Calculated properties

## Hf-Cu-Au compound HfCu2Au in Pmmn
r2SCAN results
Hf 5d contribution to N(EF) in states per eV per Hf atom: 1.08
Cu 3d contribution to N(EF) in states per eV per Cu atom: 0.12
Au 5d contribution to N(EF) in states per eV per Au atom: 0.078

## yttrium titanium germanide YTiGe4 in Amm2
r2SCAN results
Y 4d contribution to N(EF) in states per eV per Y atom: 0.42
Ti 3d contribution to N(EF) in states per eV per Ti atom: 0.60
Ge 4s contribution to N(EF) in states per eV per Ge atom: 0.016
Ge 4p contribution to N(EF) in states per eV per Ge atom: 0.17

## sodium iron vanadium selenide NaFeVSe3 in P2_1/m
r2SCAN results
Fe 3d contribution to N(EF) in states per eV per Fe atom: 0.29
V 3d contribution to N(EF) in states per eV per V atom: 0.33
Se 4p contribution to N(EF) in states per eV per Se atom: 0.12

## BiSc3N2 in P63/mmc
r2SCAN results
Bi 6s contribution to N(EF) in states per eV per Bi atom: 0.021
Bi 6p contribution to N(EF) in states per eV per Bi atom: 0.37
Sc 3d contribution to N(EF) in states per eV per Sc atom: 0.60
N 2p contribution to N(EF) in states per eV per N atom: 0.039

## Ta4Ti2C3P3 in C2/c
r2SCAN results
Ti 3d contribution to N(EF) in states per eV per Ti atom: 0.49
Ta 5d contribution to N(EF) in states per eV per Ta atom: 0.34
C 2p contribution to N(EF) in states per eV per C atom: 0.044
P 3p contribution to N(EF) in states per eV per P atom: 0.065

## yttrium platinum germanide YPt2Ge2 in C2/m
r2SCAN results
Y 4d contribution to N(EF) in states per eV per Y atom: 0.45
Pt 5d contribution to N(EF) in states per eV per Pt atom: 0.29
Ge 4s contribution to N(EF) in states per eV per Ge atom: 0.037
Ge 4p contribution to N(EF) in states per eV per Ge atom: 0.23

## calcium tungsten boride CaWB4 in Pbam
r2SCAN results
Ca 3d contribution to N(EF) in states per eV per Ca atom: 0.061
W 5d contribution to N(EF) in states per eV per W atom: 0.23
B 2p contribution to N(EF) in states per eV per B atom: 0.038

## RuIrPd in P3m1
r2SCAN results
Ru 4d contribution to N(EF) in states per eV per Ru atom: 0.86
Ir 5d contribution to N(EF) in states per eV per Ir atom: 0.95
Pd 4d contribution to N(EF) in states per eV per Pd atom: 1.11

## Ti2CSb in R-3m
r2SCAN results
Ti 3d contribution to N(EF) in states per eV per Ti atom: 1.19
C 2p contribution to N(EF) in states per eV per C atom: 0.056
Sb 5s contribution to N(EF) in states per eV per Sb atom: 0.029
Sb 5p contribution to N(EF) in states per eV per Sb atom: 0.40

## ZrCrB2 in Amm2
r2SCAN results
Zr 4d contribution to N(EF) in states per eV per Zr atom: 0.067
Cr 3d contribution to N(EF) in states per eV per Cr atom: 0.25
B 2p contribution to N(EF) in states per eV per B atom: 0.007

## Ca-Mg-Pd compound CaMg2Pd2 in I4/mmm
r2SCAN results
Ca 3d contribution to N(EF) in states per eV per Ca atom: 0.27
Pd 4d contribution to N(EF) in states per eV per Pd atom: 0.11

## calcium silver fluoride Ca4Ag3F12 in Im-3
r2SCAN results
Ag 4d contribution to N(EF) in states per eV per Ag atom: 3.42
Ca 3d contribution to N(EF) in states per eV per Ca atom: 0.036
F 2p contribution to N(EF) in states per eV per F atom: 0.37

## strontium magnesium germanide SrMg2Ge2 in I4/mmm
r2SCAN results
Sr 4d contribution to N(EF) in states per eV per Sr atom: 0.24
Ge 4s contribution to N(EF) in states per eV per Ge atom: 0.039
Ge 4p contribution to N(EF) in states per eV per Ge atom: 0.30

## MoSb2 in C2/m
r2SCAN results
Mo 4d contribution to N(EF) in states per eV per Mo atom: 0.62
Sb 5s contribution to N(EF) in states per eV per Sb atom: 0.025
Sb 5p contribution to N(EF) in states per eV per Sb atom: 0.13

## Cu-Au compound CuAu3 in Pm-3m
r2SCAN results
Cu 3d contribution to N(EF) in states per eV per Cu atom: 0.064
Au 5d contribution to N(EF) in states per eV per Au atom: 0.097

## Mg-Zr compound Mg7Zr2 in P-31m
r2SCAN results
Zr 4d contribution to N(EF) in states per eV per Zr atom: 1.24

## Tm-Pd-Ga compound TmPdGa in Pnma
r2SCAN results
Tm 5d contribution to N(EF) in states per eV per Tm atom: 0.57
Pd 4d contribution to N(EF) in states per eV per Pd atom: 0.19
Ga 4s contribution to N(EF) in states per eV per Ga atom: 0.042
Ga 4p contribution to N(EF) in states per eV per Ga atom: 0.60

## La8RuRh2Pd in P2/m
r2SCAN results
La 5d contribution to N(EF) in states per eV per La atom: 1.00
La 4f contribution to N(EF) in states per eV per La atom: 0.097
Ru 4d contribution to N(EF) in states per eV per Ru atom: 0.18
Rh 4d contribution to N(EF) in states per eV per Rh atom: 0.14
Pd 4d contribution to N(EF) in states per eV per Pd atom: 0.085

## Th2Ru6C5 in P4/mbm
r2SCAN results
Th 6d contribution to N(EF) in states per eV per Th atom: 0.24
Th 5f contribution to N(EF) in states per eV per Th atom: 0.15
Ru 4d contribution to N(EF) in states per eV per Ru atom: 0.71
C 2p contribution to N(EF) in states per eV per C atom: 0.19

## nickel boride Ni7B3 in P6_3mc
r2SCAN results
Ni 3d contribution to N(EF) in states per eV per Ni atom: 0.53
B 2p contribution to N(EF) in states per eV per B atom: 0.21

## Sc-Pd-Au-In compound Sc3Pd2AuIn3 in P-62m
r2SCAN results
Sc 3d contribution to N(EF) in states per eV per Sc atom: 0.71
Pd 4d contribution to N(EF) in states per eV per Pd atom: 0.10
Au 5d contribution to N(EF) in states per eV per Au atom: 0.041
In 5s contribution to N(EF) in states per eV per In atom: 0.013
In 5p contribution to N(EF) in states per eV per In atom: 0.30

## YIr3Al2 in P6/mmm
r2SCAN results
Y 4d contribution to N(EF) in states per eV per Y atom: 0.54
Ir 5d contribution to N(EF) in states per eV per Ir atom: 0.57
Al 3p contribution to N(EF) in states per eV per Al atom: 0.22

## neodymium aluminum germanide NdAl2Ge2 in P-3m1
r2SCAN results
Nd 5d contribution to N(EF) in states per eV per Nd atom: 0.75
Al 3p contribution to N(EF) in states per eV per Al atom: 0.12
Ge 4s contribution to N(EF) in states per eV per Ge atom: 0.035
Ge 4p contribution to N(EF) in states per eV per Ge atom: 0.12

## magnesium cobalt chromium oxide Mg14CoCrO16 in Pmmm
r2SCAN+U results
Co 3d contribution to N(EF) in states per eV per Co atom: 1.17
Cr 3d contribution to N(EF) in states per eV per Cr atom: 0.23
O 2p contribution to N(EF) in states per eV per O atom: 0.009

## Y-Ru-Pt compound Y3RuPt2 in P4/mmm
r2SCAN results
Y 4d contribution to N(EF) in states per eV per Y atom: 0.37
Ru 4d contribution to N(EF) in states per eV per Ru atom: 0.34
Pt 5d contribution to N(EF) in states per eV per Pt atom: 0.18

## Ni-Cu-Zn compound Ni2Cu2Zn7 in Imm2
r2SCAN results
Ni 3d contribution to N(EF) in states per eV per Ni atom: 0.44
Cu 3d contribution to N(EF) in states per eV per Cu atom: 0.066
Zn 3d contribution to N(EF) in states per eV per Zn atom: 0.007

## LaBa3Sb2O9 in P-3m1
r2SCAN results
Ba 5d contribution to N(EF) in states per eV per Ba atom: 0.004
La 5d contribution to N(EF) in states per eV per La atom: 0.058
La 4f contribution to N(EF) in states per eV per La atom: 0.021
Sb 5s contribution to N(EF) in states per eV per Sb atom: 0.23
Sb 5p contribution to N(EF) in states per eV per Sb atom: 0.072
O 2p contribution to N(EF) in states per eV per O atom: 0.058

## La2MgGa2 in P4/mbm
r2SCAN results
La 5d contribution to N(EF) in states per eV per La atom: 1.33
La 4f contribution to N(EF) in states per eV per La atom: 0.12
Ga 4s contribution to N(EF) in states per eV per Ga atom: 0.026
Ga 4p contribution to N(EF) in states per eV per Ga atom: 1.11

## La-Ir-Cu compound La2Ir2Cu in Immm
r2SCAN results
La 5d contribution to N(EF) in states per eV per La atom: 0.53
La 4f contribution to N(EF) in states per eV per La atom: 0.065
Ir 5d contribution to N(EF) in states per eV per Ir atom: 0.35
Cu 3d contribution to N(EF) in states per eV per Cu atom: 0.16

## zinc nickel gold oxide ZnNiAu2O6 in C2/c
r2SCAN+U results
Zn 3d contribution to N(EF) in states per eV per Zn atom: 0.10
Ni 3d contribution to N(EF) in states per eV per Ni atom: 0.23
Au 5d contribution to N(EF) in states per eV per Au atom: 0.35
O 2p contribution to N(EF) in states per eV per O atom: 0.48

## Ti-Zn-Al compound TiZn2Al in P4/mmm
r2SCAN results
Ti 3d contribution to N(EF) in states per eV per Ti atom: 1.02
Zn 3d contribution to N(EF) in states per eV per Zn atom: 0.012
Al 3p contribution to N(EF) in states per eV per Al atom: 0.15

## Ag5S2F2 in C2/m
r2SCAN results
Ag 4d contribution to N(EF) in states per eV per Ag atom: 0.13
S 3p contribution to N(EF) in states per eV per S atom: 0.43
F 2p contribution to N(EF) in states per eV per F atom: 0.047